Computed values

crystal & space group & case & functional & calculated band gap [eV] \\
\hline
GeSSe & C2 & I212121 order & HSE06+D3(BJ) & 2.6 \\